r2SCAN gives Mg8S4Se3Te (space group P3m1) a mass per unit volume of 2.836 g/cm³, an avg. NN distance rNN of 2.501 Å, an a-axis length of 4.142 Å, a length of lattice vector c of 27.08 Å and an average distance from the Mg site to its 4 nearest neighbors of 2.541 Å.
PBEsol gives A15 V₃Co (-0.8% biaxial strain in the (001) plane) a mass per unit volume of 7.297 g/cm³, an avg. NN distance rNN of 2.357 Å, a shortest V–X distance (X in the first shell) of 2.281 Å, a distance from vanadium to the furthest atom in its first coordination sphere of 2.820 Å and a strain component in the direction normal to (001) of 0.456 %.
PBEsol gives ordered Mg₀.₅Zn₀.₅O (space group R3m) a mass per unit volume of 4.270 g/cm³, an avg. NN distance rNN of 1.969 Å, an a-axis length of 3.232 Å, a length of lattice vector c of 15.70 Å and an average distance from the O site to its 4 nearest neighbors of 1.974 Å.
PBEsol gives LaMn3Si2 (space group P6/mmm) a mass per unit volume of 6.597 g/cm³, an avg. NN distance rNN of 2.513 Å, an a-axis length of 5.325 Å, a length of lattice vector c of 3.689 Å and an average distance from the Mn site to its 8 nearest neighbors of 2.532 Å.
PBEsol gives GeTe (space group F-43m) a mass per unit volume of 4.563 g/cm³, an avg. NN distance rNN of 2.871 Å, an a-axis length of 6.630 Å and a minimum nearest-neighbour distance for Ge of 2.871 Å. Experimentally, GeTe (R3m) has a density of 6.14 g/cm³.
PBE predicts that Ba₂CaSn₃O₉ (space group P4/mmm) has a mass per unit volume of 6.322 g/cm³, an avg. NN distance rNN of 2.232 Å, an a-axis length of 4.148 Å, a length of lattice vector c of 12.44 Å and an average distance from the Sn site to its 6 nearest neighbors of 2.074 Å.
LDA predicts that Ti₂TaRh₆Pt₃ (space group Pmm2) has a mass per unit volume of 14.71 g/cm³, an avg. NN distance rNN of 2.670 Å, an a-axis length of 3.796 Å, a lattice parameter b of 3.820 Å, a length of lattice vector c of 11.52 Å and an average distance from the Rh site to its 12 nearest neighbors of 2.692 Å.
r2SCAN+D3(BJ) gives ordered Bi₂Se₀.₇₅Te₀.₂₅ (space group P3m1) a mass per unit volume of 8.865 g/cm³, an avg. NN distance rNN of 3.016 Å, an a-axis length of 4.266 Å, a length of lattice vector c of 24.20 Å and an average distance from the Te site to its 6 nearest neighbors of 3.296 Å.